O vacancy near the SiO2/Si3N4 interface, 1.5 Å deep in the a-SiO2 layer measured from interface 1, bonded to 2 Si by HISS (remark: one site in one model; includes a wider rearrangement of the stack; not converged with the cell's size; the same calculation in HSE06 missed its lab check) -> trap energy E_T − E_V for the +2/0 transition, with respect to the a-Si3N4 valence band 0.48 eV